Crystal, System, Method, Remark, Isotropic B-11 hyperfine coupling of the atom with the most spin (charge state -1) [MHz]
substitutional B on a threefold-coordinated Ge site with three Ge neighbors near the GeO2/Ge(001) interface, at a depth of 0.8 Å in the Ge from interface 1, HSE06 hybrid DFT, one site in one model; this method missed its lab check, 60.7